{"formula": "BaTiAs2O8", "sg": "P-3", "case": "neutral vacant As site, 36-atom cell, from the pure elements", "xc": "DFT (PBEsol)", "formation energy [eV]": 6.94}
{"formula": "Ba2Zr3O8", "sg": "C2/m", "case": "neutral vacant O site (site 1 of 3), 26-atom cell, from the pure elements", "xc": "MS-B86bl", "remark": "doubtful: it includes the strain energy of another functional's geometry", "formation energy [eV]": 6.24}
{"formula": "Ba2BiNbO6", "sg": "R3", "case": "neutral Nb self-interstitial, 30-atom cell, from the pure elements", "xc": "MACE-MPA-0 (machine-learned potential)", "formation energy [eV]": 0.56}
{"formula": "Sr2Ti2O5", "sg": "P4/mmm", "case": "neutral Sr interstitial, 36-atom cell, from the pure elements", "xc": "r2SCAN meta-GGA", "remark": "doubtful", "formation energy [eV]": 7.82}
{"formula": "Rh2PdZn3", "sg": "P4/mmm", "case": "neutral H interstitial, 24-atom cell, from the pure elements", "xc": "PET-OMat-S (machine-learned potential)", "formation energy [eV]": 0.20}
{"formula": "V2MoAu", "sg": "P4/mmm", "case": "neutral vacant vanadium site, 32-atom cell, from the pure elements", "xc": "PET-OMAD-S (machine-learned potential)", "formation energy [eV]": 1.85}
{"formula": "Ca5Zn2Al", "sg": "Fmmm", "case": "neutral Zn antisite on the Al site, 32-atom cell, from the pure elements", "xc": "r2SCAN+D3(BJ)", "formation energy [eV]": 0.22}
{"formula": "MgY2Sc", "sg": "P4mm", "case": "neutral Mg self-interstitial, 32-atom cell, from the pure elements", "xc": "HSE06 hybrid DFT", "remark": "doubtful: it includes the strain energy of another functional's geometry", "formation energy [eV]": 1.69}